When ordered Ga₀.₂₅In₀.₇₅As₀.₅P₀.₂₅Sb₀.₂₅ (Cm) is calculated with DFT (PBEsol), the Hill-averaged shear modulus GH is 27.80 GPa, the aggregate Young's modulus Y (VRH) is 71.65 GPa, the VRH Poisson's ratio is 0.289, the empirical-model Hv is 4.198 GPa, the vL (polycrystal) is 4.160 km s⁻¹ and the transverse sound velocity vt of the polycrystalline aggregate is 2.268 km s⁻¹.
When intermetallic MgNbPt₂ (P4/mmm) is calculated with PET-OMat-S (machine-learned potential), the Hill-averaged shear modulus GH is 85.14 GPa, the aggregate Young's modulus Y (VRH) is 216.5 GPa, the elastic constant C11 is 290.4 GPa, the elastic constant C12 is 70.07 GPa, the elastic constant C13 is 118.7 GPa and the elastic constant C33 is 226.1 GPa.
We ran DFT (PBEsol) on AuScO2 (R-3m) and found that its Hill-averaged shear modulus GH is 44.09 GPa, its aggregate Young's modulus Y (VRH) is 120.5 GPa, its highest zone-center phonon frequency of the computed cell is 661.6 1/cm, its VRH Poisson's ratio is 0.366, its vL (polycrystal) is 4.991 km s⁻¹ and its transverse sound velocity vt of the polycrystalline aggregate is 2.291 km s⁻¹.
When SrMgNI (P3̄m1) is calculated with DFT (PBEsol), the Hill-averaged shear modulus GH is 28.11 GPa, the aggregate Young's modulus Y (VRH) is 72.33 GPa, the elastic constant C11 is 107.4 GPa, the elastic constant C12 is 42.52 GPa and the elastic constant C13 is 25.34 GPa.
When Cd₂ZnSeTe₂ (Cmc2₁) is calculated with PET-MAD-S 1.6 (machine-learned potential), the Hill-averaged shear modulus GH is 16.75 GPa, the aggregate Young's modulus Y (VRH) is 44.54 GPa, the VRH Poisson's ratio is 0.330, the vL (polycrystal) is 3.416 km s⁻¹, the transverse sound velocity vt of the polycrystalline aggregate is 1.721 km s⁻¹ and the Debye temperature from elastic wave velocities is 183.8 K.
We ran MACE-MPA-0 (machine-learned potential) on the potassium sodium lithium arsenide KNaLiAs (R3m) and found that its Hill-averaged shear modulus GH is 9.67 GPa, its aggregate Young's modulus Y (VRH) is 23.89 GPa, its elastic constant C11 is 44.42 GPa, its elastic constant C12 is 13.14 GPa, its elastic constant C13 is 8.59 GPa and its elastic constant C33 is 12.80 GPa.
We ran DFT-LDA on intermetallic TaMnFeSn (F4̄3m) and found that its Hill-averaged shear modulus GH is 125.3 GPa, its aggregate Young's modulus Y (VRH) is 321.3 GPa, its elastic constant C11 is 410.7 GPa, its elastic constant C12 is 163.8 GPa, its elastic constant C44 is 126.5 GPa and its VRH Poisson's ratio is 0.282.
When ilmenite-type magnesium metagermanate is calculated with r2SCAN meta-GGA, the Hill-averaged shear modulus GH is 110.3 GPa, the aggregate Young's modulus Y (VRH) is 277.4 GPa, the elastic constant C11 is 386.9 GPa, the elastic constant C12 is 144.8 GPa, the elastic constant C13 is 89.02 GPa and the elastic constant C33 is 318.5 GPa.
When the barium strontium oxide Ba₂SrO₃ (Immm) is calculated with rigid-ion Morse (force field), the Hill-averaged shear modulus GH is 32.39 GPa, the aggregate Young's modulus Y (VRH) is 82.74 GPa, the VRH Poisson's ratio is 0.277, the vL (polycrystal) is 4.248 km s⁻¹, the transverse sound velocity vt of the polycrystalline aggregate is 2.359 km s⁻¹ and the Debye temperature from elastic wave velocities is 290.6 K.
When intermetallic Ti₃Mo₂Pt (P4/mmm) is calculated with PET-OMat-S (machine-learned potential), the Hill-averaged shear modulus GH is 30.24 GPa, the aggregate Young's modulus Y (VRH) is 85.78 GPa, the elastic constant C11 is 223.2 GPa, the elastic constant C12 is 164.5 GPa, the elastic constant C13 is 135.3 GPa and the elastic constant C33 is 260.4 GPa.
When intermetallic LaY₂In (P4/mmm) is calculated with MACE-MPA-0 (machine-learned potential), the Hill-averaged shear modulus GH is 24.02 GPa, the aggregate Young's modulus Y (VRH) is 61.47 GPa, the elastic constant C11 is 77.21 GPa, the elastic constant C12 is 19.99 GPa, the elastic constant C13 is 40.80 GPa and the elastic constant C33 is 60.96 GPa.
We ran PET-OMAD-S (machine-learned potential) on the calcium copper bismuth arsenide Ca₂Cu₂BiAs (P6̄m2) and found that its Hill-averaged shear modulus GH is 33.66 GPa, its aggregate Young's modulus Y (VRH) is 83.89 GPa, its elastic constant C11 is 139.1 GPa, its elastic constant C12 is 51.10 GPa, its elastic constant C13 is 29.40 GPa and its elastic constant C33 is 56.28 GPa.